First-principles data

Rh2CaMgGe2 (P4mm) by PBEsol => density of states within about 0.2 eV of the Fermi energy 0.456 states/eV per atom, Hill-averaged shear modulus G_H 40.04 GPa, E_Hill 102.9 GPa, c11 155.7 GPa, c12 68.53 GPa, c13 52.07 GPa
ZnPt2Mg (P4/mmm) by LDA => V/N 14 A^3/atom
potassium gallium disulfide (KGaS2) (I4/mcm) by HSE06 => V/N 24 A^3/atom
Al2In2N3As (Pmm2) by r2SCAN => calculated E_gap 0.0 eV
Lu2AlGaN4 (C2/m) by HSE06 => calculated E_gap 2.2 eV
OsSi4P4 (P1) by HSE06 => calculated minimum direct energy gap 2.619 eV
Hf4SiC2As (P-6m2), on the lattice of Ti4SiC2As by PBEsol => electron-phonon resistivity at 300 K 19 μΩ·cm
BaPb5Sr2Ta4O18 (P-6) by PBEsol => longitudinal wave speed c_L in a polycrystal 3.921 km s⁻¹, speed of sound (shear waves, polycrystal) 1.824 km s⁻¹, Debye temperature (elastic) 243.3 K
Sc2MgGeO6 (R-3) by PBEsol => Debye temperature (elastic) 651.6 K
In2SiO5 (Cmcm) by DD-RSH-CAM+SOC => calculated E_gap 4.9 eV
tellurium (Te) (Pm-3m), at 4.5 GPa by HSE06 => density of states within about 0.2 eV of the Fermi energy 0.471 states/eV per atom, mean Fermi velocity ⟨v_F⟩ 18.00 10⁵ m/s
AlCa2AsO6 (Fm-3m), on the lattice of Sr2AlAsO6 by PBEsol => static dielectric constant ε_0 66
Zn3BaO4 (Cmmm) by r2SCAN => conduction-band effective mass 0.35 m_e
WRuN2 (P3m1) by MS-PBEl => V/N 11 A^3/atom
Al2Ga4N4SbP (Cm) by r2SCAN => formation energy -0.4 eV atom⁻¹
Ir2Cr (Fmmm) by PBEsol (remark: doubtful: it relaxed to a cell whose proportions differ from the given one's by over 8%) => speed of sound (shear waves, polycrystal) 3.333 km s⁻¹, Debye temperature (elastic) 467.1 K
PtSr2O4 (Cmmm) by PBE0-1/3 => calculated minimum direct energy gap 4.527 eV
LiLuPdSn (F-43m) by r2SCAN (remark: without LO-TO splitting) => highest Γ-point phonon frequency 342 1/cm
ZrHfMg2N4 (P2/m) by PBEsol => bulk modulus 190 GPa
Ag2Li4La (I4/mmm), on the lattice of LaPd4Ag2 by SCAN => density of states within about 0.2 eV of the Fermi energy 0.564 states/eV per atom
Al4GeHfO10 (Amm2), at 5 GPa by PET-MAD-S 1.6 (machine-learned potential) (remark: without LO-TO splitting) => highest Γ-point phonon frequency 914 1/cm
In3Sc2La (P4/mmm) by vdW-DF3-opt1 => formation energy -0.5 eV atom⁻¹
Be4Si3CN8 (C2), -3.6% uniaxial strain along [001] by r2SCAN+D3(BJ) => calculated E_gap 4.1 eV
In5P2As3 (Cm) by PBEsol => Hill-averaged shear modulus G_H 28.54 GPa, E_Hill 73.85 GPa, ν (Hill average) 0.294, Vickers hardness (empirical model) 4.310 GPa, longitudinal wave speed c_L in a polycrystal 4.299 km s⁻¹, speed of sound (shear waves, polycrystal) 2.323 km s⁻¹
La2PSb (P4/mmm) by PBEsol => calculated E_gap 0.0 eV
BiAlBa2O6 (Fm-3m) by HSE06 => calculated E_gap 1.4 eV
RbAuSe (Cmcm), on the lattice of CsAuSe by vdW-DF-C09 => conduction-band effective mass 0.36 m_e
TaNi2Cu (I4/mmm) by HSE06 (remark: without LO-TO splitting) => highest Γ-point phonon frequency 234 1/cm
AlMoPt6 (P4/mmm) by EAM (force field) (remark: without LO-TO splitting) => highest Γ-point phonon frequency 265 1/cm
lithium zinc phosphide (LiZnP) (P6_3mc) by HSE06 => calculated minimum direct energy gap 2.054 eV
MoTiGeC3 (P3m1), -1.6% biaxial strain in the (0001) plane by r2SCAN => V/N 12 A^3/atom
ZnMgHg4Se4Te2 (C222) by r2SCAN => crystallographic density D_x 6.849 g cm⁻³, mean nearest-neighbour (NN) spacing 2.618 Å, cell length a 6.203 Å, lattice parameter b 18.43 Å, unit cell dimension c 6.206 Å, avg. distance from Zn to its 4 NNs 2.485 Å